Computed values

1. TeAt3 in C2/m: r2SCAN+rVV10 number of 5s electrons per tellurium atom in filled states 1.9, mean energy of the filled tellurium 5s states measured from the valence band edge -11.29 eV, number of 5p electrons per tellurium atom in filled states 3.8, mean energy of the filled tellurium 5p states measured from the valence band edge -3.22 eV, number of 6p electrons per astatine atom in filled states 5.0, mean energy of the filled astatine 6p states measured from the valence band edge -2.00 eV